DFT results

Within PET-OMat-S (machine-learned potential), Mg2CuAl (P63/mmc) is found to have a lowest optical phonon at the zone centre (negative if imaginary) of 90.22 cm⁻¹. Within PBEsol, GaSr$_3$Zn$_3$ (P$\bar{1}$) is found to have a lowest optical phonon at the zone centre (negative if imaginary) of 40.01 cm⁻¹. Within PET-MAD-S 1.6 (machine-learned potential), NPTi$_3$ (Cmcm) is found to have a lowest optical phonon at the zone centre (negative if imaginary) of 170.7 cm⁻¹. MoCo8 (I4/mmm) was studied in PET-OMat-S (machine-learned potential), where its lowest optical phonon at the zone centre (negative if imaginary) equals 147.4 cm⁻¹. Within PET-OMat-S (machine-learned potential), AlHf$_2$N MAX phase (P6$_3$/mmc) is found to have a lowest optical phonon at the zone centre (negative if imaginary) of 52.92 cm⁻¹. Within PET-OMat-S (machine-learned potential), LiPbRhZr (F$\bar{4}$3m) is found to have a lowest optical phonon at the zone centre (negative if imaginary) of 141.6 cm⁻¹. FePdRhZn (F$\bar{4}$3m) was studied in PBEsol, where its lowest optical phonon at the zone centre (negative if imaginary) equals 166.1 cm⁻¹. MoNbTiZn (P4mm) was studied in PBEsol, where its lowest optical phonon at the zone centre (negative if imaginary) equals 144.6 cm⁻¹. Within PET-OMat-S (machine-learned potential), Au$_3$Y$_4$Zn (P4/mmm) is found to have a lowest optical phonon at the zone centre (negative if imaginary) of 39.41 cm⁻¹. Within EAM (force field), AlPdTi (P6$_3$/mmc) is found to have a lowest optical phonon at the zone centre (negative if imaginary) of -31.52 cm⁻¹. Within PBEsol, Ag$_3$Au$_2$La$_4$ (P$\bar{3}$m1) is found to have a lowest optical phonon at the zone centre (negative if imaginary) of 40.57 cm⁻¹. Within SevenNet-0 (machine-learned potential), CaSn$_2$ (R$\bar{3}$m) is found to have a lowest optical phonon at the zone centre (negative if imaginary) of 110.3 cm⁻¹. Within PBEsol, C$_2$InSnY$_4$ (P$\bar{6}$m2) is found to have a lowest optical phonon at the zone centre (negative if imaginary) of 44.26 cm⁻¹. Ta5Nb2Ni6 (R-3m) was studied in PET-OMat-S (machine-learned potential), where its lowest optical phonon at the zone centre (negative if imaginary) equals 79.49 cm⁻¹. AlLaO$_6$W (P312) was studied in PBEsol, where its lowest optical phonon at the zone centre (negative if imaginary) equals 101.7 cm⁻¹. CaGa$_2$Pt (Cmcm) was studied in PBEsol, where its lowest optical phonon at the zone centre (negative if imaginary) equals 78.92 cm⁻¹. Within SevenNet-l3i5 (machine-learned potential), O$_4$PdPtRb$_2$ (Amm2) is found to have a lowest optical phonon at the zone centre (negative if imaginary) of 48.64 cm⁻¹. Within Stillinger-Weber (force field), Cd$_2$SeTe$_2$Zn (Cmc2$_1$) is found to have a lowest optical phonon at the zone centre (negative if imaginary) of 60.89 cm⁻¹. AgAuTa (P4/nmm) was studied in PET-MAD-S 1.6 (machine-learned potential), where its lowest optical phonon at the zone centre (negative if imaginary) equals 38.01 cm⁻¹. Within PBEsol, Y2Cu2Ga (C2/c) is found to have a lowest optical phonon at the zone centre (negative if imaginary) of 83.85 cm⁻¹. Ga$_5$IrZr$_3$ (P$\bar{6}$2m) was studied in PBEsol, where its lowest optical phonon at the zone centre (negative if imaginary) equals 116.3 cm⁻¹. CoRuScZr (P4mm) was studied in PBEsol, where its lowest optical phonon at the zone centre (negative if imaginary) equals 119.6 cm⁻¹. La5RuTe4 (I4/m) was studied in PET-OMAD-S (machine-learned potential), where its lowest optical phonon at the zone centre (negative if imaginary) equals 43.60 cm⁻¹. Within MACE-MPA-0 (machine-learned potential), AuCZr$_3$ (Cmcm) is found to have a lowest optical phonon at the zone centre (negative if imaginary) of 70.18 cm⁻¹.